Relaxed structures from a DFT study of Si on C's site near the interface of SiO2 on 4H-SiC(1-100)

They can include metastable forms and reference structures, such as a clean host or a free molecule. Learned potentials proposed many of the starting structures, and made any amorphous part.

A periodic cell (C79H4O69Si113, charge +3, net moment 1 μB), relaxed in r2SCAN:
265
Lattice="12.3112 0 0 0 10.0772 0 -0.1149 0.7693 25.09" pbc="T T T"
Si 7.608 4.886 0.115
Si 4.479 5.275 0.168
C 1.446 7.186 0.196
C 4.523 7.198 0.153
H 3 10.049 0.175
Si 10.739 5.103 0.333
Si 1.456 5.292 0.287
C 10.739 7.002 0.293
C 6.042 4.562 1.034
Si 2.99 2.797 1.11
C 9.141 4.531 1.132
Si 2.979 7.778 1.129
Si 6.052 2.666 1.153
Si 9.172 2.669 1.243
Si 12.281 2.656 1.15
C 12.284 4.542 1.168
C 3.003 4.687 1.184
Si 12.283 7.778 1.184
Si 5.928 7.871 1.161
C 3.007 9.643 1.197
C 12.207 9.648 1.186
C 6.112 9.711 1.192
C 9.186 9.713 1.206
Si 9.351 7.866 1.267
C 1.502 2.097 2.03
C 4.507 2.121 2.017
Si 1.47 0.21 2.051
Si 4.523 0.237 2.057
Si 7.633 0.21 2.121
Si 10.734 0.219 2.127
C 7.607 2.099 2.075
C 10.734 2.102 2.083
Si 6.089 5.223 2.875
Si 9.161 5.22 2.922
Si 12.264 5.209 2.948
Si 3.016 5.261 2.949
C 6.113 7.13 2.865
C 9.196 7.124 2.938
C 12.26 7.113 2.931
C 3.019 7.152 2.914
Si 1.49 2.72 3.823
Si 4.542 2.728 3.816
Si 7.628 2.721 3.845
C 1.487 4.609 3.842
C 4.564 4.617 3.799
C 7.623 4.614 3.797
C 10.706 4.607 3.814
Si 1.488 7.762 3.837
Si 4.55 7.771 3.813
Si 7.641 7.76 3.821
C 1.474 9.649 3.827
C 4.564 9.656 3.819
Si 10.723 2.721 3.853
Si 10.746 7.75 3.861
C 7.645 9.639 3.858
C 10.718 9.636 3.865
Si 3.017 0.201 4.721
Si 6.096 0.204 4.727
Si 12.264 0.2 4.744
C 3.018 2.095 4.707
C 6.088 2.097 4.696
C 9.178 2.095 4.722
C 12.261 2.095 4.718
Si 9.184 0.198 4.752
Si 1.484 5.237 5.624
Si 4.567 5.239 5.591
Si 7.638 5.24 5.595
Si 10.717 5.236 5.607
C 1.489 7.132 5.611
C 4.574 7.135 5.58
C 7.649 7.131 5.584
C 10.728 7.126 5.616
Si 3.02 2.718 6.485
Si 6.102 2.717 6.473
Si 9.189 2.717 6.504
Si 12.258 2.718 6.498
C 3.032 4.607 6.497
C 6.1 4.605 6.467
C 9.183 4.606 6.485
C 12.247 4.606 6.502
Si 3.034 7.755 6.498
Si 6.113 7.759 6.481
Si 9.188 7.756 6.499
Si 12.264 7.754 6.517
C 3.025 9.642 6.492
C 6.111 9.645 6.489
C 9.194 9.643 6.512
C 12.262 9.64 6.509
C 4.567 2.09 7.336
C 1.476 2.089 7.369
C 7.644 2.091 7.361
C 10.73 2.095 7.403
Si 1.488 10.273 7.395
Si 4.569 10.272 7.372
Si 7.652 10.275 7.385
Si 10.734 10.273 7.411
Si 6.101 5.237 8.242
C 6.129 7.128 8.246
Si 3.036 5.234 8.29
Si 9.19 5.239 8.271
Si 12.248 5.235 8.291
C 3.045 7.127 8.277
C 9.193 7.13 8.27
C 12.258 7.125 8.296
Si 1.473 2.705 9.142
Si 4.57 2.716 9.092
Si 7.644 2.718 9.13
C 7.638 4.603 9.106
C 4.584 9.627 9.136
Si 10.748 2.716 9.191
C 1.472 4.595 9.157
C 4.591 4.605 9.176
C 10.707 4.606 9.22
Si 4.607 7.744 9.153
Si 1.499 7.751 9.168
Si 7.659 7.759 9.157
Si 10.715 7.75 9.192
C 1.489 9.637 9.169
C 7.667 9.645 9.156
C 10.745 9.64 9.188
C 3.036 2.056 9.929
C 6.095 2.082 9.967
C 9.182 2.085 10.029
Si 3.047 10.236 10.029
Si 6.117 10.274 10.011
C -0.03 2.1 10.123
Si -0.032 10.272 10.104
Si 9.21 10.269 10.06
Si 7.615 5.25 10.845
Si 1.474 5.242 10.927
C 1.508 7.131 10.942
C 4.654 7.128 10.939
C 7.668 7.142 10.941
Si 4.618 5.237 10.991
Si 10.728 5.249 11.022
C 10.696 7.141 11.001
Si 3.019 2.708 11.63
Si 6.031 2.693 11.708
Si 9.24 2.661 11.781
C 3.018 4.596 11.758
C 9.072 4.564 11.818
Si 3.098 7.707 11.793
Si -0.037 7.763 11.825
Si 6.164 7.808 11.85
C 3.069 9.577 11.809
C 6.137 9.696 11.784
Si -0.016 2.753 11.942
C 6.186 4.563 11.873
C 12.255 4.645 11.936
Si 9.168 7.811 11.885
C -0.024 9.625 11.897
C 9.222 9.691 11.852
C 4.504 2.099 12.602
C 1.603 2.045 12.678
C 7.568 2.13 12.66
C 10.719 2.079 12.736
Si 1.566 10.213 12.723
Si 4.581 10.284 12.678
Si 7.666 10.304 12.702
Si 10.769 10.275 12.821
O 8.701 4.909 13.16
O 3.277 6.935 13.242
O 12.228 7.106 13.321
Si 7.11 4.49 13.527
Si 2.983 5.345 13.473
O 6.382 7.478 13.47
O 8.964 7.525 13.508
Si 0.074 5.51 13.626
H 10.643 2.48 13.758
O 7.405 2.854 13.856
O 2.114 2.525 13.97
Si 3.757 2.781 14.148
H 4.626 9.827 14.08
O 1.554 5.248 14.203
O 1.738 9.694 14.243
O 7.622 9.694 14.21
O 4.009 4.407 14.325
Si 7.657 8.059 14.361
O 10.826 9.819 14.386
O 11.356 5.072 14.775
O 6.656 5.098 14.897
O 4.244 2.064 15.48
Si 1.77 8.965 15.692
O 2.799 7.703 15.773
O 7.657 7.755 15.943
Si 11.198 9.369 15.913
O 0.243 8.479 15.957
Si 11.346 4.635 16.335
O 11.065 3.038 16.365
Si 6.117 5.143 16.428
O 5.102 6.4 16.449
O 9.964 8.607 16.587
O 11.514 0.559 16.848
Si 4.019 7.515 16.84
O 2.281 10.062 16.781
Si 4.213 2.817 16.92
O 2.968 3.844 17.022
O 5.502 3.761 16.983
O 0.458 4.896 17.098
O 10.128 5.383 17.059
O 4.643 9.023 17.079
O 7.434 5.237 17.304
Si 8.533 8.272 17.252
Si 11.728 2.014 17.428
O 0.97 2.39 17.671
Si 3.603 10.131 17.732
Si 1.556 3.9 17.784
O 4.169 1.56 17.938
Si 8.834 5.47 18.017
O 7.8 9.541 17.994
O 3.353 7.078 18.258
O 8.732 7.077 18.365
O 11.056 2.226 18.881
O 8.953 4.296 19.145
O 3.252 9.567 19.216
O 1.866 4.31 19.316
O 9.745 9.773 19.514
Si 8.145 10.127 19.492
Si 3.49 8.001 19.58
O 7.973 1.695 19.749
O 12.06 8.227 20.037
O 4.997 7.821 20.134
Si 8.635 3.144 20.269
Si 11.361 2.18 20.47
Si 10.968 9.36 20.483
O 2.349 7.531 20.602
O 7.235 9.245 20.575
Si 1.262 4.357 20.807
O 11.728 0.653 20.891
O 0.232 3.132 20.995
O 0.475 5.774 20.98
Si 0.791 7.361 20.962
O 9.962 2.702 21.099
Si 6.248 8.041 21.11
O 7.009 6.61 21.293
O 7.807 4.049 21.378
O 10.146 8.74 21.711
O 2.472 4.16 21.91
Si 7.89 5.503 22.076
O 9.372 6.229 22.255
O 0.604 7.943 22.466
O 5.56 8.3 22.585
Si 9.65 7.737 22.791
O 2.924 8.962 23.09
O 8.203 8.253 23.4
Si 2.732 4.513 23.455
O 7.402 5.258 23.639
Si 1.377 8.798 23.578
Si 4.455 8.917 23.58
O 4.077 5.437 23.749
O 0.747 10.312 23.674
O 4.944 10.48 23.737
O 7.615 0.834 23.923
O 10.461 0.834 23.886
O 1.442 5.424 23.883
H 10.664 5.437 24.021
O 10.705 8.065 24.01
Si 11.961 1.042 24.545
Si 6.122 1.125 24.561
Si 9.057 1.216 24.597
O 2.842 3.277 24.557
O 5.938 2.733 24.748
O 12.173 2.66 24.762
O 9.05 2.833 24.813
Si 7.605 7.981 24.866

A periodic cell (C79H4O69Si113, charge +4), relaxed in r2SCAN:
265
Lattice="12.3112 0 0 0 10.0772 0 -0.1149 0.7693 25.09" pbc="T T T"
Si 4.457 5.271 0.194
C 1.428 7.19 0.196
C 4.543 7.201 0.22
H 2.969 10.051 0.174
Si 10.681 5.111 0.322
Si 1.423 5.294 0.279
C 10.66 7.009 0.275
C 6.016 4.564 1.016
Si 6.014 2.689 1.147
Si 12.243 2.659 1.129
Si 2.963 2.805 1.107
C 9.066 4.562 1.081
Si 9.125 2.702 1.203
C 12.242 4.551 1.153
C 2.966 4.695 1.184
Si 2.963 7.783 1.155
Si 12.242 7.778 1.177
Si 6.031 7.907 1.167
Si 9.305 7.891 1.222
C 2.982 9.648 1.198
C 12.175 9.647 1.172
C 6.076 9.744 1.194
C 9.127 9.703 1.167
Si 1.439 0.214 2.038
C 1.467 2.103 2.017
C 4.473 2.132 2.016
Si 7.598 0.238 2.106
Si 10.692 0.225 2.096
Si 4.502 0.253 2.052
C 7.577 2.114 2.058
C 10.687 2.108 2.056
Si 6.072 5.232 2.847
Si 9.119 5.224 2.872
Si 12.235 5.212 2.93
Si 2.99 5.267 2.946
C 6.104 7.142 2.871
C 9.154 7.134 2.886
C 12.241 7.118 2.927
C 2.997 7.157 2.926
Si 1.462 2.724 3.807
Si 4.516 2.739 3.803
Si 7.603 2.732 3.824
Si 10.691 2.727 3.825
C 1.458 4.613 3.834
C 4.544 4.629 3.79
C 7.599 4.623 3.783
C 10.67 4.615 3.788
Si 1.463 7.769 3.831
Si 4.54 7.778 3.802
Si 7.621 7.769 3.813
Si 10.719 7.761 3.829
C 7.622 9.65 3.846
C 10.689 9.644 3.843
C 1.449 9.655 3.82
C 4.54 9.664 3.816
Si 2.994 0.207 4.71
Si 6.073 0.213 4.715
Si 9.159 0.207 4.735
Si 12.235 0.207 4.725
C 2.992 2.102 4.7
C 6.065 2.106 4.687
C 9.153 2.102 4.708
C 12.23 2.102 4.702
Si 1.463 5.242 5.609
Si 4.55 5.248 5.575
Si 7.618 5.247 5.574
Si 10.691 5.24 5.577
C 1.47 7.136 5.608
C 4.558 7.142 5.577
C 7.635 7.138 5.578
C 10.702 7.132 5.592
Si 2.998 2.723 6.47
Si 6.083 2.724 6.458
Si 9.168 2.722 6.484
Si 12.236 2.722 6.477
C 3.014 4.612 6.489
C 6.084 4.611 6.461
C 9.164 4.61 6.472
C 12.223 4.61 6.488
Si 3.018 7.76 6.489
Si 6.096 7.766 6.472
Si 9.17 7.763 6.486
Si 12.241 7.758 6.499
C 3.006 9.647 6.488
C 9.175 9.649 6.503
C 12.241 9.644 6.498
C 6.093 9.652 6.485
C 4.548 2.095 7.333
C 1.455 2.092 7.36
C 7.627 2.096 7.352
C 10.711 2.097 7.394
Si 1.467 10.275 7.384
Si 4.55 10.277 7.365
Si 7.635 10.281 7.375
Si 10.714 10.276 7.401
Si 6.09 5.244 8.229
Si 9.176 5.245 8.249
C 6.118 7.133 8.244
Si 3.023 5.239 8.275
Si 12.235 5.239 8.269
C 3.034 7.13 8.275
C 9.182 7.133 8.262
C 12.243 7.127 8.284
Si 1.458 2.708 9.125
Si 4.556 2.722 9.082
Si 7.633 2.722 9.114
C 1.458 4.595 9.148
C 7.629 4.606 9.102
C 4.572 9.631 9.136
Si 10.736 2.718 9.171
C 4.581 4.608 9.171
C 10.694 4.604 9.209
Si 4.594 7.747 9.152
Si 1.485 7.752 9.161
Si 7.649 7.763 9.152
Si 10.703 7.752 9.183
C 1.475 9.638 9.165
C 7.656 9.649 9.152
C 10.734 9.64 9.186
C 3.019 2.057 9.931
C 6.086 2.083 9.964
C 9.17 2.08 10.024
Si 3.03 10.237 10.03
Si 6.107 10.276 10.012
C -0.042 2.095 10.122
Si -0.042 10.267 10.108
Si 9.2 10.268 10.06
Si 7.62 5.259 10.837
Si 1.467 5.244 10.913
C 1.499 7.129 10.938
C 4.648 7.131 10.944
C 7.662 7.144 10.938
Si 4.615 5.24 10.984
Si 10.723 5.253 10.999
C 10.691 7.137 10.99
Si 3.012 2.717 11.626
Si 6.026 2.702 11.695
Si 9.243 2.672 11.763
C 9.073 4.549 11.808
C 3.012 4.6 11.758
Si 3.086 7.707 11.798
Si -0.047 7.753 11.826
C 3.062 9.58 11.81
C 6.129 9.695 11.787
Si -0.028 2.751 11.926
C 6.193 4.562 11.871
C 12.249 4.634 11.926
Si 6.162 7.806 11.857
Si 9.162 7.805 11.886
C -0.027 9.616 11.908
C 9.215 9.686 11.854
C 4.5 2.101 12.599
C 1.611 2.026 12.712
C 7.562 2.111 12.683
C 10.709 2.06 12.745
Si 4.577 10.286 12.684
Si 7.662 10.296 12.723
Si 1.558 10.183 12.764
Si 10.763 10.259 12.838
O 8.715 4.9 13.157
O 3.259 6.949 13.258
O 12.216 7.089 13.317
Si 7.131 4.491 13.526
Si 2.979 5.355 13.477
O 6.387 7.471 13.474
O 8.968 7.519 13.507
Si 0.069 5.494 13.618
H 10.638 2.477 13.761
O 7.389 2.843 13.853
O 2.115 2.512 13.979
H 4.62 9.838 14.089
Si 3.764 2.792 14.153
O 1.549 5.235 14.196
O 7.622 9.678 14.223
O 4.013 4.417 14.316
O 1.777 9.631 14.269
Si 7.665 8.044 14.374
O 10.834 9.791 14.394
O 11.354 5.026 14.75
O 6.688 5.093 14.897
O 4.255 2.079 15.482
Si 1.791 8.937 15.751
O 2.807 7.668 15.937
Si 11.215 9.354 15.928
O 7.684 7.741 15.956
O 0.257 8.458 15.978
Si 11.351 4.625 16.322
O 11.06 3.033 16.385
Si 6.146 5.155 16.427
O 5.159 6.433 16.41
O 9.978 8.612 16.614
O 11.55 0.557 16.829
O 2.293 10.066 16.812
Si 4.218 2.846 16.921
Si 4.12 7.544 16.91
O 5.508 3.784 16.977
O 2.976 3.876 17.004
O 10.137 5.409 17.007
O 0.462 4.901 17.078
O 4.687 9.085 17.059
O 7.452 5.23 17.317
Si 8.555 8.244 17.276
Si 11.753 2.006 17.428
O 0.994 2.399 17.645
Si 3.633 10.16 17.74
Si 1.563 3.913 17.77
O 4.17 1.597 17.945
Si 8.87 5.447 18.001
O 7.8 9.484 18.048
O 8.762 7.047 18.384
O 3.721 7.101 18.425
O 11.102 2.184 18.89
O 9.036 4.237 19.078
O 3.329 9.595 19.236
O 1.87 4.323 19.301
O 9.795 9.761 19.51
Si 8.202 10.105 19.513
O 8.009 1.663 19.73
Si 3.583 8.07 19.709
O 12.129 8.24 19.973
Si 8.686 3.113 20.219
Si 11.399 2.158 20.481
Si 11.027 9.338 20.465
O 2.363 7.52 20.573
O 4.934 8.039 20.623
O 7.332 9.226 20.665
Si 1.276 4.363 20.799
Si 0.811 7.359 20.933
O 11.759 10.711 20.916
O 0.263 3.124 20.995
O 0.477 5.776 20.962
O 9.991 2.682 21.088
O 7.825 4.034 21.268
Si 6.385 8.053 21.267
O 7.015 6.579 21.4
O 10.231 8.625 21.652
O 2.486 4.187 21.901
Si 7.92 5.401 22.109
O 9.356 6.201 22.319
O 0.635 7.96 22.429
Si 9.72 7.713 22.802
O 5.895 8.237 23
O 2.972 8.885 23.087
O 8.374 8.389 23.44
Si 2.722 4.536 23.452
O 7.426 4.971 23.605
Si 1.385 8.785 23.574
Si 4.444 8.921 23.711
O 0.77 10.307 23.674
O 4.934 10.474 23.712
O 4.055 5.48 23.753
O 10.447 0.815 23.866
O 7.574 0.868 23.89
O 1.42 5.433 23.872
H 10.652 5.43 24.019
O 10.798 8.032 23.998
Si 7.122 7.888 24.324
Si 11.95 1.032 24.525
Si 6.099 1.152 24.562
Si 9.031 1.213 24.56
O 2.832 3.298 24.55
O 5.876 2.747 24.743
O 12.156 2.651 24.745
O 9.042 2.823 24.793
Si 7.415 5.711 25.065

A periodic cell (C79H4O69Si113, charge +4), relaxed in r2SCAN:
265
Lattice="12.3112 0 0 0 10.0772 0 -0.1149 0.7693 25.09" pbc="T T T"
Si 7.612 4.74 0.115
Si 4.468 5.279 0.144
C 4.508 7.186 0.141
C 1.454 7.19 0.186
H 3.006 10.059 0.186
Si 10.758 5.13 0.314
Si 1.462 5.298 0.278
C 10.754 7.016 0.298
C 6.05 4.578 1.008
Si 12.29 2.668 1.144
Si 2.991 2.8 1.103
C 9.138 4.548 1.094
Si 2.98 7.777 1.121
Si 5.946 7.833 1.106
Si 6.064 2.653 1.164
Si 9.166 2.659 1.24
C 12.287 4.548 1.159
C 3.009 4.687 1.176
Si 12.284 7.773 1.166
Si 9.337 7.859 1.212
C 3.013 9.644 1.204
C 12.221 9.652 1.193
C 6.095 9.7 1.25
C 9.223 9.736 1.284
C 1.507 2.101 2.025
C 4.514 2.124 2.005
Si 1.478 0.211 2.056
Si 4.513 0.233 2.089
C 7.609 2.107 2.089
C 10.737 2.118 2.067
Si 7.639 0.219 2.159
Si 10.764 0.232 2.156
C 6.118 7.128 2.838
Si 6.095 5.231 2.879
Si 9.156 5.233 2.918
Si 12.267 5.218 2.94
Si 3.018 5.267 2.941
C 9.183 7.128 2.906
C 12.262 7.119 2.922
C 3.02 7.155 2.908
Si 1.492 2.726 3.818
Si 4.545 2.734 3.816
Si 10.723 2.733 3.848
C 1.489 4.613 3.835
C 4.568 4.62 3.792
C 7.625 4.617 3.792
C 10.702 4.616 3.801
Si 1.487 7.766 3.832
Si 4.553 7.771 3.801
Si 7.64 7.758 3.81
Si 10.741 7.754 3.842
C 1.478 9.653 3.832
C 4.561 9.658 3.837
Si 7.63 2.728 3.86
C 7.645 9.639 3.876
C 10.728 9.641 3.879
Si 3.015 0.203 4.731
Si 6.094 0.206 4.74
C 3.021 2.099 4.703
C 6.088 2.1 4.698
C 9.182 2.099 4.72
C 12.26 2.101 4.71
Si 9.19 0.201 4.761
Si 12.269 0.204 4.753
Si 1.485 5.243 5.618
Si 4.569 5.244 5.588
Si 7.639 5.246 5.595
Si 10.716 5.244 5.599
C 1.489 7.136 5.606
C 4.577 7.138 5.572
C 7.648 7.135 5.576
C 10.724 7.132 5.602
Si 3.021 2.722 6.483
Si 6.102 2.722 6.477
Si 9.191 2.722 6.504
Si 12.258 2.723 6.492
C 3.033 4.612 6.492
C 6.102 4.609 6.466
C 9.184 4.61 6.48
C 12.246 4.611 6.495
Si 3.034 7.758 6.495
Si 6.113 7.763 6.48
Si 9.188 7.761 6.495
Si 12.262 7.758 6.511
C 3.025 9.646 6.499
C 6.111 9.649 6.498
C 9.195 9.647 6.517
C 12.265 9.645 6.515
C 4.567 2.094 7.339
C 1.476 2.094 7.365
C 7.646 2.096 7.36
C 10.732 2.099 7.401
Si 1.488 10.276 7.401
Si 4.568 10.276 7.378
Si 7.653 10.279 7.39
Si 10.734 10.277 7.415
Si 6.103 5.243 8.242
C 6.13 7.133 8.245
Si 3.037 5.239 8.287
Si 9.19 5.245 8.266
Si 12.248 5.241 8.284
C 3.046 7.131 8.275
C 9.193 7.134 8.266
C 12.256 7.129 8.29
Si 1.472 2.71 9.137
Si 4.571 2.721 9.094
Si 7.647 2.723 9.129
C 7.641 4.608 9.108
C 4.584 9.631 9.142
Si 10.747 2.721 9.187
C 1.471 4.598 9.154
C 4.593 4.609 9.176
C 10.707 4.608 9.216
Si 4.606 7.748 9.155
Si 1.498 7.754 9.167
Si 7.66 7.764 9.159
Si 10.715 7.755 9.191
C 1.488 9.64 9.173
C 7.668 9.65 9.16
C 10.744 9.644 9.191
C 3.033 2.059 9.931
C 6.098 2.085 9.97
C 9.183 2.086 10.03
Si 3.044 10.239 10.035
Si 6.118 10.278 10.018
C -0.03 2.102 10.124
Si -0.034 10.273 10.11
Si 9.21 10.273 10.068
Si 7.625 5.259 10.848
Si 1.472 5.246 10.925
C 1.505 7.133 10.94
C 4.654 7.132 10.941
C 7.668 7.147 10.941
Si 4.622 5.241 10.993
Si 10.726 5.257 11.015
C 10.696 7.143 10.996
Si 3.02 2.719 11.628
Si 6.035 2.701 11.707
Si 9.241 2.676 11.779
C 3.018 4.601 11.759
C 9.078 4.558 11.816
Si 3.093 7.709 11.796
Si -0.041 7.762 11.828
C 3.067 9.582 11.811
C 6.134 9.697 11.79
Si -0.022 2.759 11.934
C 6.195 4.564 11.876
C 12.251 4.644 11.938
Si 6.165 7.81 11.854
Si 9.167 7.813 11.891
C -0.028 9.624 11.901
C 9.219 9.692 11.858
C 4.505 2.103 12.601
C 1.611 2.042 12.693
C 7.572 2.119 12.682
C 10.718 2.072 12.745
Si 1.556 10.206 12.736
Si 4.58 10.288 12.686
Si 7.663 10.304 12.723
Si 10.766 10.272 12.835
O 8.71 4.909 13.165
O 3.271 6.938 13.244
O 12.225 7.102 13.321
Si 7.126 4.491 13.537
Si 2.979 5.35 13.478
O 6.381 7.472 13.47
O 8.964 7.525 13.51
Si 0.067 5.508 13.635
H 10.647 2.48 13.764
O 7.385 2.848 13.863
O 2.115 2.515 13.971
H 4.621 9.834 14.089
Si 3.763 2.786 14.154
O 1.549 5.24 14.202
O 1.735 9.683 14.248
O 7.618 9.683 14.222
O 4.007 4.411 14.325
Si 7.655 8.048 14.369
O 10.826 9.814 14.394
O 11.348 5.071 14.781
O 6.662 5.096 14.903
O 4.248 2.061 15.479
Si 1.766 8.956 15.701
O 2.796 7.695 15.774
O 7.652 7.742 15.949
Si 11.193 9.362 15.924
O 0.24 8.474 15.964
Si 11.337 4.629 16.342
O 11.057 3.031 16.366
Si 6.117 5.139 16.434
O 5.101 6.394 16.447
O 9.959 8.594 16.587
Si 4.017 7.508 16.841
O 2.279 10.058 16.783
O 11.499 0.551 16.861
Si 4.212 2.811 16.925
O 2.961 3.831 17.017
O 5.498 3.757 16.984
O 0.454 4.888 17.095
O 10.123 5.372 17.077
O 4.639 9.016 17.081
O 7.429 5.231 17.317
Si 8.527 8.266 17.255
Si 11.716 2.009 17.434
O 0.959 2.381 17.675
Si 3.601 10.125 17.734
Si 1.55 3.89 17.78
O 4.17 1.553 17.939
Si 8.828 5.47 18.031
O 7.796 9.541 17.99
O 3.352 7.069 18.258
O 8.724 7.078 18.375
O 11.043 2.228 18.887
O 8.936 4.313 19.181
O 3.246 9.56 19.217
O 1.859 4.303 19.312
O 9.743 9.775 19.51
Si 8.145 10.131 19.482
Si 3.483 7.995 19.577
O 7.967 1.697 19.756
O 12.058 8.224 20.028
O 4.989 7.818 20.138
Si 8.627 3.142 20.283
Si 11.351 2.174 20.474
Si 10.964 9.352 20.477
O 2.346 7.52 20.602
O 7.235 9.254 20.573
Si 1.253 4.349 20.8
O 11.715 0.647 20.9
O 0.223 3.126 21
O 0.468 5.767 20.978
Si 0.787 7.353 20.951
O 9.953 2.694 21.113
Si 6.254 8.04 21.087
O 7.016 6.605 21.248
O 7.795 4.031 21.419
O 10.137 8.718 21.699
O 2.467 4.149 21.902
Si 7.91 5.518 22.033
O 9.418 6.173 22.186
O 0.598 7.938 22.458
O 5.584 8.324 22.576
Si 9.682 7.673 22.761
O 2.922 8.952 23.066
O 8.181 8.065 23.319
Si 2.73 4.505 23.441
O 7.412 5.39 23.635
Si 1.375 8.789 23.566
Si 4.443 8.882 23.566
O 4.081 5.426 23.732
O 0.759 10.311 23.67
O 4.932 10.463 23.747
O 10.471 0.817 23.912
O 1.446 5.418 23.879
H 10.672 5.448 24.006
O 10.698 8.059 23.989
O 7.624 10.529 24.125
Si 11.992 1.041 24.556
O 2.856 3.272 24.551
Si 7.618 8.748 24.642
Si 6.037 1.081 24.654
Si 9.122 1.173 24.698
O 6.033 2.692 24.741
O 12.169 2.664 24.756
O 8.936 2.777 24.801
